| Crystal | Space group | Case | Functional | Density of states within about 0.2 eV of the Fermi level [states/eV per atom] |
|---|---|---|---|---|
| PtCoSi2(001) surface | P21, #4 | 14.4 Å thick film | DFT-PBE | 0.358 |
| CoNiSi2 | Pmc21 | (010) surface, 5.8 Å film | DFT-PBE | 0.780 |